According to HSE06@PBE, a Pb substitutional on Ba (PbBa) (site 1 of 2) in Ba₃HfZr₂O₉ [P4/mmm, no. 123] (substitution level 1/6) has a calculated widest gap near the Fermi level of 5.112 eV and a calculated gap between filled and empty levels of 5.112 eV.
At the MACE-MPA-0 (machine-learned potential) level, neutral Sn on the Cd site (SnCd) in CdSnSi₂O₆ [C2/c, no. 15] (40-atom simulation cell, with respect to the elemental phases) shows a formation energy of 0.60 eV.